Relaxed structures from a DFT study of dicobalt hexacarbonyl tert-butylacetylene adsorbed on bare Pt(111)

They can include metastable forms and reference structures, such as a clean host or a free molecule. Learned potentials proposed many of the starting structures, and made any amorphous part.

A slab (C12Co2H10O6Pt64), relaxed in rev-vdW-DF2 with the first 32 atoms held:
94
Lattice="11.1835 0 0 -5.5917 9.6852 0 0 0 31.2263" pbc="T T F"
Pt 0 1.615 5.037
Pt 2.796 1.615 5.037
Pt 5.591 1.615 5.037
Pt 8.388 1.615 5.037
Pt -1.398 4.035 5.037
Pt 1.398 4.035 5.037
Pt 4.193 4.035 5.037
Pt 6.99 4.035 5.037
Pt -2.796 6.457 5.037
Pt 0 6.457 5.037
Pt 2.796 6.457 5.037
Pt 5.592 6.457 5.037
Pt -4.193 8.878 5.037
Pt -1.398 8.878 5.037
Pt 1.398 8.878 5.037
Pt 4.193 8.878 5.037
Pt 1.398 0.807 7.319
Pt 4.193 0.807 7.319
Pt 6.99 0.807 7.319
Pt 9.786 0.807 7.319
Pt 0 3.228 7.319
Pt 2.796 3.228 7.319
Pt 5.592 3.228 7.319
Pt 8.388 3.228 7.319
Pt -1.398 5.65 7.319
Pt 1.398 5.65 7.319
Pt 4.193 5.65 7.319
Pt 6.99 5.65 7.319
Pt -2.796 8.07 7.319
Pt 0 8.07 7.319
Pt 2.796 8.07 7.319
Pt 5.592 8.07 7.319
Pt 4.188 7.259 9.545
Pt 6.989 7.258 9.544
Pt -0.001 0.008 9.552
Pt 2.821 0.018 9.608
Pt 5.599 0.015 9.628
Pt 8.36 0.019 9.619
Pt 1.441 2.403 9.62
Pt 4.207 2.423 9.634
Pt 6.998 2.426 9.635
Pt 9.764 2.403 9.604
Pt 0.007 4.845 9.55
Pt 2.817 4.817 9.595
Pt 5.594 4.807 9.62
Pt 8.357 4.826 9.598
Pt -1.4 7.318 9.611
Pt 1.39 7.299 9.588
Pt 5.588 1.607 11.848
Pt -1.371 4.078 11.841
Pt 2.773 6.449 11.824
Pt 5.576 6.471 11.833
Pt -4.247 8.824 11.824
Pt 4.202 8.851 11.829
Pt 0.014 1.592 11.88
Pt 1.362 4.06 11.911
Pt -0.038 6.439 11.867
Pt -2.79 6.469 11.853
Pt 8.483 1.635 12.041
Pt 4.122 4.091 12.015
Pt 1.391 8.778 12.013
Pt 2.772 1.528 12.092
Pt 7.048 4.101 12.074
Pt -1.477 8.835 12.081
H 1.291 2.495 12.85
C 3.765 0.492 13.725
C 4.983 1.212 13.746
Co 6.894 0.84 14.045
C 8.729 1.463 14.028
C 4.086 4.318 14.005
C 1.471 8.635 14.011
H -4.378 8.921 14.024
Co 5.528 3.085 14.065
C 7.015 4.31 14.086
H -3.123 7.707 14.49
O 3.42 4.946 14.744
O 9.615 1.713 14.76
O 7.697 4.899 14.839
O 1.558 7.735 14.764
C -3.61 8.648 14.787
H 1.387 1.596 14.885
C 2.988 0.093 14.997
C 2.229 1.326 15.537
H 2.883 2.201 15.64
H -4.169 8.469 15.72
H -0.958 8.491 15.687
C 7.041 0.763 15.777
C 5.405 3.124 15.798
C -1.599 9.299 16.066
H 4.62 0.438 16.424
H 1.821 1.082 16.53
O 7.229 0.672 16.907
O 5.306 3.212 16.941
H -2.159 8.913 16.93

A slab (C12Co2H10O6Pt64), relaxed in vdW-DF2 with the first 32 atoms held:
94
Lattice="11.6431 0 0 -5.8215 10.0832 0 0 0 32.5097" pbc="T T F"
Pt 0 1.681 5.243
Pt 2.911 1.681 5.243
Pt 5.821 1.681 5.243
Pt 8.732 1.681 5.243
Pt -1.456 4.201 5.243
Pt 1.456 4.201 5.243
Pt 4.366 4.201 5.243
Pt 7.277 4.201 5.243
Pt -2.911 6.722 5.243
Pt 0 6.722 5.243
Pt 2.911 6.722 5.243
Pt 5.821 6.722 5.243
Pt -4.366 9.243 5.243
Pt -1.456 9.243 5.243
Pt 1.456 9.243 5.243
Pt 4.366 9.243 5.243
Pt 1.456 0.84 7.62
Pt 4.366 0.84 7.62
Pt 7.277 0.84 7.62
Pt 10.188 0.84 7.62
Pt 0 3.361 7.62
Pt 2.911 3.361 7.62
Pt 5.821 3.361 7.62
Pt 8.732 3.361 7.62
Pt -1.456 5.882 7.62
Pt 1.456 5.882 7.62
Pt 4.366 5.882 7.62
Pt 7.277 5.882 7.62
Pt -2.911 8.402 7.62
Pt 0 8.402 7.62
Pt 2.911 8.402 7.62
Pt 5.821 8.402 7.62
Pt -0.002 0.03 9.937
Pt 0.008 5.045 9.928
Pt 7.269 7.55 9.912
Pt 4.347 7.551 9.919
Pt 2.959 0.021 9.994
Pt 8.693 0.028 10.02
Pt 1.517 2.49 10.033
Pt 10.154 2.493 10.021
Pt 2.93 4.979 10.005
Pt 5.812 4.982 10.024
Pt 8.675 5.009 9.986
Pt -1.456 7.639 10.007
Pt 1.439 7.621 9.987
Pt 5.838 0.031 10.055
Pt 4.402 2.513 10.057
Pt 7.281 2.518 10.056
Pt -1.471 4.283 12.302
Pt -2.921 6.737 12.324
Pt 2.859 6.68 12.28
Pt 5.785 6.729 12.293
Pt -4.424 9.163 12.277
Pt 4.384 9.21 12.289
Pt 0.07 1.615 12.408
Pt 5.849 1.682 12.381
Pt 1.395 4.204 12.434
Pt -0.062 6.712 12.36
Pt 2.908 1.515 12.589
Pt 8.866 1.7 12.584
Pt 4.235 4.241 12.568
Pt 7.324 4.286 12.633
Pt 1.461 9.1 12.56
Pt -1.536 9.16 12.671
H 0.56 3.005 13.416
C 4.008 0.528 14.33
C 5.198 1.264 14.309
C 9.05 1.52 14.621
C 4.222 4.447 14.603
C 1.579 8.999 14.605
Co 7.169 0.852 14.681
Co 5.716 3.192 14.717
C 7.222 4.481 14.694
H -4.349 9.255 14.69
H -3.062 8.129 15.183
O 3.551 5.071 15.342
H 1.6 1.641 15.368
O 9.921 1.781 15.367
O 7.888 5.095 15.444
O 1.699 8.103 15.357
C -3.585 9.049 15.45
C 3.209 0.156 15.624
C 2.381 1.395 16.089
H 3.008 2.274 16.233
H -4.112 8.88 16.393
H -0.953 9.034 16.438
C 7.305 0.793 16.459
C 5.597 3.229 16.493
C -1.616 9.842 16.754
H 1.901 1.158 17.042
H 4.803 0.607 17.081
O 7.479 0.722 17.593
O 5.502 3.309 17.638
H -2.188 9.492 17.616
